Q: What does r2SCAN+rVV10 give for a neutral Mg atom on Ga's site in H-covered GaN(0001)-2×2 with N adatoms (1.05 nm² cell) (remark: the polar slab has an unscreened field)?
A: The avg. Mg-host bond length (Mg in atomic layer 3) is 2.13 Å and the mean length of the Mg atom's bonds to the host (in the fifth atomic layer) is 2.04 Å.